DFT results

Fe_3 on bare Si(100)-p(2×2) with tilted (buckled) dimers, most favorable adsorption geometry found, cluster unreacted with the surface / r2SCAN+rVV10 (remark: this method missed its lab check; an atom lies within the surface; may include a change of the surface itself; includes the cost of raising sunken adatoms to the surface; the intact adatom is only metastable; rests on an intact structure that is metastable against reacting with the surface; the flat form isn't level) / −E_form per atom of the adsorbed cluster, relative to isolated adatoms (positive = stable) 0.21 eV